formula, space group, system, theory, remark, ΔE vs. Imm2 order [meV/atom]
Al2GaSc2Sb5, "P1, triclinic", Cm order with 42% unlike pairs, DFT-LDA, doubtful: it includes the strain energy of another functional's geometry, 2.217
Al2GaSb3, "Cc, monoclinic", -, DFT-LDA, doubtful: it includes the strain energy of another functional's geometry, -0.050
Zn2CdSe3, "Cc, monoclinic", -, DFT-LDA, doubtful: it includes the strain energy of another functional's geometry, -0.670
Ga3PAs2, "Cc, monoclinic", -, DFT (PBEsol), doubtful: it includes the strain energy of another functional's geometry, -0.518
ordered Ba0.5Sr0.5RuO3, "Pmma, orthorhombic", Pmma order with 33% unlike pairs, MACE-MPA-0 (machine-learned potential), -, -4.165
ordered Sn0.5Si0.25Ge0.25O2, "Immm, orthorhombic", -, LAK, doubtful: it includes the strain energy of another functional's geometry, 1.578
Sr6SiGeO2, Pmma, Pmma order with 67% unlike pairs, PBE+D3, doubtful: it includes the strain energy of another functional's geometry, 0.071
Cd3SSe2, "Cm, monoclinic", -, PBE+D3(BJ), doubtful: it includes the strain energy of another functional's geometry, 1.812
MgZn2S3, Cm, Cm order, DFT-LDA, -, 4.329
Hf2ZrCN2, C2/m, Immm order, RPBE, doubtful: it includes the strain energy of another functional's geometry, 1.233
GaIn2N3, "Cc, monoclinic", -, DFT-LDA, doubtful: it includes the strain energy of another functional's geometry, -4.226
ordered Ba0.5Sr0.5ZrO3, "P4/mmm, tetragonal", P4/mmm order with 33% unlike pairs, rigid-ion Morse (force field), "doubtful: the cells may differ in a second way, such as a distortion that only some of them made, so their differences needn't come from the stated change", -0.856
SnZrPb2O6, "Amm2, orthorhombic", -, AM05, doubtful: it includes the strain energy of another functional's geometry, 15.78
Ga3P2As, "Cm, monoclinic", Cm order, r2SCAN meta-GGA, doubtful: it includes the strain energy of another functional's geometry, 1.652
Al3P2As, "Cm, monoclinic", -, DFT (PBE), doubtful: it includes the strain energy of another functional's geometry, 2.088
GaIn2As3, "Cm, monoclinic", Cm order, AM05, doubtful: it includes the strain energy of another functional's geometry, 6.243